{"formula": "AcOBr", "sg": "#129", "case": "holes in the valence band", "xc": "r2SCAN + SOC", "thermopower at 900 K for a doping level of 1e+18 cm⁻³ [μV/K]": 765, "thermopower at 900 K for a doping level of 1e+19 cm⁻³ [μV/K]": 567, "thermopower at 900 K for a doping level of 1e+20 cm⁻³ [μV/K]": 373, "thermopower at 900 K for a doping level of 1e+21 cm⁻³ [μV/K]": 199}
{"formula": "BaSbSe2F", "sg": "#2", "case": "holes in the valence band", "xc": "r2SCAN + SOC", "remark": "The undoped crystal's own electrons and holes change the coefficient by 10 μV/K or more up to 10¹⁸ per cm³ at 900 K, and the second set's often at heavier doping and lower temperature too. Those values hang on the gap, and on giving electrons and holes the same relaxation time. r2SCAN usually makes a gap too narrow. HSE06 gives these bands a gap of 1.78 eV", "thermopower at 900 K for a doping level of 1e+18 cm⁻³ [μV/K]": 694, "thermopower at 900 K for a doping level of 1e+19 cm⁻³ [μV/K]": 571, "thermopower at 900 K for a doping level of 1e+20 cm⁻³ [μV/K]": 373, "thermopower at 900 K for a doping level of 1e+21 cm⁻³ [μV/K]": 172}
{"formula": "Ba4InNbO8", "sg": "#65", "case": "holes in the valence band", "xc": "r2SCAN + SOC", "thermopower at 900 K for a doping level of 1e+18 cm⁻³ [μV/K]": 862, "thermopower at 900 K for a doping level of 1e+19 cm⁻³ [μV/K]": 663, "thermopower at 900 K for a doping level of 1e+20 cm⁻³ [μV/K]": 466, "thermopower at 900 K for a doping level of 1e+21 cm⁻³ [μV/K]": 272}
{"formula": "La2OSeF2", "sg": "#166", "case": "holes in the valence band", "xc": "HSE06 + SOC", "thermopower at 900 K for a doping level of 1e+18 cm⁻³ [μV/K]": 673, "thermopower at 900 K for a doping level of 1e+19 cm⁻³ [μV/K]": 476, "thermopower at 900 K for a doping level of 1e+20 cm⁻³ [μV/K]": 282, "thermopower at 900 K for a doping level of 1e+21 cm⁻³ [μV/K]": 124}
{"formula": "MgAl10O16", "sg": "R3m", "case": "electrons", "xc": "r2SCAN + SOC", "thermopower at 900 K for a doping level of 1e+18 cm⁻³ [μV/K]": -521, "thermopower at 900 K for a doping level of 1e+19 cm⁻³ [μV/K]": -325, "thermopower at 900 K for a doping level of 1e+20 cm⁻³ [μV/K]": -145}
{"formula": "SiAsS", "sg": "#2", "case": "free carriers (electrons)", "xc": "r2SCAN + SOC", "thermopower at 900 K for a doping level of 1e+18 cm⁻³ [μV/K]": -679, "thermopower at 900 K for a doping level of 1e+19 cm⁻³ [μV/K]": -481, "thermopower at 900 K for a doping level of 1e+20 cm⁻³ [μV/K]": -287, "thermopower at 900 K for a doping level of 1e+21 cm⁻³ [μV/K]": -124}
{"formula": "Y3AgO6", "sg": "P-1", "case": "holes", "xc": "HSE06 + SOC", "thermopower at 900 K for a doping level of 1e+18 cm⁻³ [μV/K]": 790, "thermopower at 900 K for a doping level of 1e+19 cm⁻³ [μV/K]": 592, "thermopower at 900 K for a doping level of 1e+20 cm⁻³ [μV/K]": 394, "thermopower at 900 K for a doping level of 1e+21 cm⁻³ [μV/K]": 197}
{"formula": "LaInPO", "sg": "R-3m", "case": "holes", "xc": "HSE06 + SOC", "thermopower at 900 K for a doping level of 1e+18 cm⁻³ [μV/K]": 722, "thermopower at 900 K for a doping level of 1e+19 cm⁻³ [μV/K]": 524, "thermopower at 900 K for a doping level of 1e+20 cm⁻³ [μV/K]": 327, "thermopower at 900 K for a doping level of 1e+21 cm⁻³ [μV/K]": 142}